{"compound": "formation of HCOO* and H* from HCOOH* on the Ru(0001) slab with Cp preadsorbed at a surface density of 1.3 nm⁻²", "system": "cell cross-section 1.59 nm^2", "method": "harmonic transition-state theory on RPBE//rev-vdW-DF2", "remark": "any barrier to entering the layer is left out", "log10 of the reactive sticking probability at 300 °C, assuming no blocking by the layer": -4.0}